Calculations on HgMnTe2 in R-3m, No. 166 (↑↑↓↓ spin order) with LDA (remark: doubtful) yield an energy relative to the parallel start of 71.32 meV per Mn atom.